Calculations on a Sb_Si-C_i pair in silicon-I (charge +1, Cs symmetry, local vibrational mode: the 2nd highest of 3, mainly a stretch of Si-C) with r²SCAN yield a harmonic wavenumber of 951 cm^-1, a harmonic vibrational frequency (64-site supercell, single k-point) of 950 cm^-1, a harmonic LVM frequency (defect carbon as ¹³C instead of ¹²C) of 923 cm^-1 and a harmonic frequency with one ²⁸Si atom 1.73 Å from the defect's C replaced by ³⁰Si of 944 cm^-1. With RPBE at r²SCAN's lattice, we obtain for interstitial H next to interstitial O in alpha-quartz SiO2 (P3221) (charge +1, C1 symmetry, local vibrational mode: the 2nd highest of 3, a bend or wag of H across its bond to O) a harmonic wavenumber of 1460 cm^-1.